Simulation summary

Calculations on tetragonal RbOCN (P4/nmm) with DFT (r2SCAN) yield a pressure derivative of the average refractive index (dn/dP) of 20.16 10⁻³ per GPa, a largest longitudinal-mode acousto-optic figure of merit of 11.84 10⁻¹⁵ s³/kg and a maximum Brillouin figure of merit n⁷p²/(ρv) of 388.5 10⁻⁹ m² s/kg.
With hybrid DFT (HSE06), we obtain for K3SiF7 (P4/mbm) a calculated smallest direct gap of 8.58 eV.
With r²SCAN+rVV10, we obtain for cubic KCu4Se4 (Fm-3) a volume of 22.4 Å³/atom.
Calculations on monoclinic HfGeTe3 (P21/m) with r²SCAN+rVV10 yield a calculated density of 6.86 g/cm^3, an energy relative to competing phases of 29 meV atom⁻¹, an energy of cohesion of 4.24 eV per atom and a N(EF) of 0.07 per eV per atom.
Calculations on La5ThIn2 (I4/mmm) with DFT (r2SCAN) yield a magnetization M of 0.00 μB/atom.
With hybrid DFT (HSE06), we obtain for KSbO2 (C2/c) (remark: without LO-TO splitting) a highest optical phonon frequency at Γ of 631 cm-1.
Calculations on tetragonal Cu3VTe2S2 (P-42m) (temperature: 300) with Boltzmann equation in PET-OMat, on a structure that the potential relaxed and DFT didn't yield an off-diagonal share of the lattice thermal conductivity at 300 K in an MLIP-based BTE calculation of 3 %, a 4ph share of the total scattering rate of heat-carrying phonons at 300 K (phonon BTE with an ML potential) of 10 % and a Λ50 at 300 K (phonon BTE, MLIP) of 77.0 nm.
With hybrid DFT (HSE06), we obtain for orthorhombic Ba2CaCl6 (Immm) a calculated smallest direct gap of 6.54 eV.
Calculations on tetragonal Hf3Te2 (I4/mmm) with r²SCAN+rVV10 yield a volume of 24.8 Å³/atom.
Calculations on tetragonal Na4ZnPCl3 (P4/nmm) with r²SCAN+rVV10 yield a calculated density of 2.62 g/cm^3, an energy relative to competing phases of 17 meV atom⁻¹ and an energy of cohesion of 3.11 eV per atom.
Calculations on trigonal Na2LiNdBi2 (P3m1) with r²SCAN+rVV10 (remark: 4f moments left out) yield a magnetization M of 0.00 μB/atom.
Calculations on Sr3Ga2Se6 (C2/c) with r²SCAN+rVV10 with independent particles and HSE06's gap, at 589 nm yield an optical birefringence at λ = 589 nm (provided ħω is below the direct bandgap) of 0.089 and a real part of the refractive index at 589 nm (provided the direct gap exceeds the photon energy) of 2.51.
With hybrid DFT (HSE06), we obtain for monoclinic LiCuO2 (C2/m) a calculated band-gap energy of 2.32 eV.
Calculations on Y3AlBr3 (Pm-3m) with DFT (r2SCAN) yield a minimum over directions of the r2SCAN phonon-limited resistivity ρ at 300 K of 29.35 μΩ·cm, a resistivity anisotropy ρ_max/ρ_min (r2SCAN) of 1, a phonon-limited resistivity at 77 K from the Ziman formula (r2SCAN) of 4.82 μΩ·cm, a r2SCAN relative temperature coefficient of the electron-phonon resistivity, d(ln ρ)/dT, at 300 K of 0.36 % per K, a Drude relaxation time at 300 K (r2SCAN) of 21.0 fs and a Drude plasma frequency calculated with r2SCAN of 2.82 eV.
With a learned potential, Reuss's bound at 300 K, on a structure that the potential relaxed and DFT didn't, we obtain for hexagonal InMo3Te3 (P63/m) a MLIP-predicted bulk modulus (Reuss average) at 300 K of 33.4 GPa.
Calculations on orthorhombic YB2C2 (Pmmm) with DFT (r2SCAN) yield a ΔHf of -0.37 eV per atom.
With DFT (r2SCAN), we obtain for orthorhombic NaCuHfSe3 (Cmcm) a hole effective mass in the heaviest direction of 35.26 m_e, a VB1–VB2 splitting at the VBM of 0.27 eV, a minimum energy separation to the next conduction band for states near the CBM of 0.02 eV, a minimum splitting between the top two valence bands near the VBM of 0.20 eV, a magnitude of the exchange splitting of the conduction band edge of 0.00 eV and an energy separation between the VBM and the opposite-spin valence band edge of 0.00 eV.
Calculations on hexagonal SrTl3 (P63/mmc) with DFT (r2SCAN) yield a ΔHf of -0.32 eV per atom.
With anisotropic Eliashberg theory in PBEsol, we obtain for trigonal Ti2Hg2C (P-3m1) a Tc (aniso. Eliashberg) of 0.0 K.
Calculations on Pb2IF3 (P4/nmm) with r²SCAN+rVV10 yield a magnetization M of 0.00 μB/atom.
With DFT (r2SCAN), we obtain for tetragonal CsKCl2F2 (P4/mmm) (remark: without LO-TO splitting) a highest optical phonon frequency at Γ of 433 cm-1.
Calculations on tetragonal KTaN2 (I-42d) with a calculation of effective masses (r²SCAN on HSE06's structure, without spin-orbit coupling) yield an average hole effective mass of 1.10 m_e, a hole effective mass in the lightest direction of 0.94 m_e, a hole effective mass in the heaviest direction of 1.66 m_e, a DOS effective mass md* for holes of 1.94 m_e, a VB1–VB2 splitting at the VBM of 0.00 eV and a minimum splitting between the top two valence bands near the VBM of 0.00 eV.
With hybrid DFT (HSE06), we obtain for orthorhombic Zn2AsN3 (Cmc21) a ΔHf of -0.02 eV per atom.
With r²SCAN+rVV10, we obtain for LaRuH4 (Ama2) a ΔHf of -0.56 eV per atom.